Calculated properties

Crystal  Space group  System  Method  Remark  Result
Ta(NMe2)5 adsorbed on Ru(0001), with a full layer of H in fcc hollows  -  associative (non-dissociative) adsorption at 0.99 nm⁻²  r²SCAN+rVV10  not checked against measurements; at best metastable, as a reacted form is lower in r2SCAN+rVV10  adsorption energy, negative when adsorption is favourable -1.05 eV
amorphous HfO2 between TiN(001) electrodes with 5.2 more O per nm²  -  Ti atom (bonded to 2 O at 1.74 to 1.86 Å and 2 N at 1.96 to 2.00 Å; 1.6 Å from the defect's centre; 1.0 Å outside the electrode's outer plane) at a Ti vacancy (in the electrode's outer plane) in a stack  PBEsol ΔSCF on r²SCAN geometries  atoms' shifts narrowly missed their lab check; one small model of the interface; the stack has a lower, rebuilt form; atoms move off their sites  ΔBE (Ti 2p, same atom, with defect minus without) 0.11 eV; Ti 2p ΔBE, initial-state part (with defect minus without, same atom) -0.55 eV; contribution of final-state screening to the titanium 2p XPS shift compared with the same atom without the defect 0.66 eV
α-cristobalite SiO2(101) with 4.9 single silanols per nm²  -  O atom (in C6H19AlHfN3O2; bonded to H and Al; accepting an H bond from O) of the adsorbed product of the step Al-O-H* + Hf(NMe2)4 → Al-O-Hf(NMe2)3* + HNMe2 (earlier: AlMe3 monomer binds at O-H and loses Me as CH4, then H2O replaces the grafted group's Me with OH, releasing CH4 (twice)), coverage 0.61 per nm²  r²SCAN on r²SCAN+rVV10 geometries  the product may have lower forms  net Bader charge of the oxygen atom in the ground state -1.44 e; Bader charge on O in the core-hole state, including the charge of the hole -0.83 e; Bader electrons gained by the adsorbate upon core-hole creation (overestimates the charge transfer) 0.11
diamond cubic Si  Fd-3m  N on Si's site next to interstitial N, charge 0, C2 symmetry, local vibrational mode: the 2nd highest of 4, shared by the defect's N and N  PBEsol at r²SCAN's lattice  -  vibrational wavenumber in the harmonic approximation using a cell with 64 sites and a single k point 763 1/cm
3-atom iridium nucleus on the surface of monolayer MoS₂  -  most stable configuration found, no reaction with the surface  r²SCAN+rVV10  this method missed its lab check; rests on an intact structure that is metastable against reacting with the surface  Eb = [n E_adatom/slab − E_cluster/slab − (n − 1) E_slab]/n 1.00 eV; ΔE for detaching one adatom to infinite separation on the surface 1.79 eV; energy per atom relative to the bulk metal 3.39 eV; E_bind per atom, free-atom reference (positive = stable) 4.19 eV
periodic (101) heterostructure of rutile-structured TiO₂ and GeO₂  -  2/1 periodicity in cation planes, lattice fixed at its zero-stress parameters, space group P21/c, directions as in ideal rutile, single domain at T = 0 K  GGA-PBEsol  the same calculation in r2SCAN+rVV10 missed its lab check; undoped rutile TiO2 comes out much too soft  out-of-plane εr between E = ±1 MV/cm 37.5; out-of-plane polarisation induced by a field of 1 MV/cm 3.23 μC cm⁻²; volumetric energy density on charging to 1 MV cm⁻¹ perpendicular to the layer planes 1.61 J/cm³
gaseous SbOCl3  -  name: trichlorooxoantimony  binary-encounter-Bethe (BEB) theory on Hartree-Fock orbitals with an ωB97M-V threshold  not checked against measurements  total electron impact ionisation cross-section at 12 eV 0.189 Å²; total electron impact ionisation cross-section at 15 eV 1.10 Å²; total electron impact ionisation cross-section at 20 eV 4.22 Å²; total electron impact ionisation cross-section at 30 eV 8.72 Å²; total electron impact ionisation cross-section at 50 eV 12.5 Å²; total electron impact ionisation cross-section at 70 eV 13.4 Å²
cubic perovskite TiSrO₃  -  Ge substituting for Sr  HSE  the host's gap is unsure  (2+/0) defect level above the top of the valence band 2.13 eV; (2+/0) defect level below the bottom of the conduction band 1.20 eV
cubic Y₂O₃  Ia3̄  vacancy on the O sublattice, charge -1, spin 1/2, about C1 symmetry, nucleus: Y with 5 O at 2.28 to 2.30 Å, 4.0 Å from the atom with the most spin  HSE  -  net unpaired spin inside the atomic Voronoi polyhedron 0.117 electrons; site-projected net spin of s character (PAW sphere) 0.011 electrons; spin-up minus spin-down p occupation in the atom's PAW sphere 0.016 electrons; d-projected spin magnetization within the atom's PAW sphere 0.045 electrons
Mo(110) with half a monolayer of O adsorbed at three-fold hollows in a (2×1) pattern  -  Al atom (in C2H6Al; bonded to 2 C, and to 2 O of the surface) of reacted AlMe3 (split into C2H6Al (on O) and CH3 (on Mo)), coverage 0.89 × 10¹⁴ cm⁻²  RPBE ΔSCF on r²SCAN+rVV10 geometries  its lab check passed, but had no case like this; its calibration, in a metal, may not carry over; other products may be lower  binding energy Eb of the aluminum 2p3/2 level with respect to the Fermi energy after calibration to one experimental line 73.21 eV
thermal ALD of MoSi₂ on Si-terminated tetragonal MoSi₂(112) using MoCl₄, SiHCl₃ and H₂ in sequence  -  doses: 10 Pa for 2 s then 100 Pa for 10 s then 100 Pa for 10 s, with 5 s purges  a mean-field microkinetic model on optB88-vdW//rev-vdW-DF2 (worse than guessing on published processes)  this model missed its lab check; some by-products' volatility is assumed; no growth of MoSi2, with solid MoCl2 favoured; that may be false, as this functional puts deposition too far uphill  net Mo GPC at 200 °C 0.00 atoms/nm²; net Si GPC at 200 °C 0.00 atoms/nm²
F–Ni pair (neutral atoms, isolated)  -  lowest-energy electronic solution found, head-on encounter, energy as ECM  scalar-relativistic LDA  not checked against measurements  minimum approach distance at an energy of 1 eV 1.246 angstrom; minimum approach distance at an energy of 3 eV 1.209 angstrom; minimum approach distance at an energy of 10 eV 1.117 angstrom; minimum approach distance at an energy of 30 eV 0.975 angstrom; minimum approach distance at an energy of 100 eV 0.765 angstrom; minimum approach distance at an energy of 300 eV 0.570 angstrom